First-principles data

## surface reaction Al(CH3)3F(ads) + MoF5(ads) → Al(CH3)2F(ads) + Mo(CH3)F5(ads) on Mo(110)
rev-vdW-DF2 results
remark: this method missed its lab check; the barrier may be far too high, as the path may not begin at the reactant's lowest pose; only an estimate, as no saddle converged; a reactant or product has no intact minimum
activation barrier from the separately adsorbed reactants: 1.65 eV

## Ru(CH2CHCHCH2)* + O* → Ru* + CH2CHCHCH2O* on Ru(0001)
optB88-vdW//rev-vdW-DF2 results
remark: the same calculation in rev-vdW-DF2 missed its lab check
activation barrier from the separately adsorbed reactants: 1.99 eV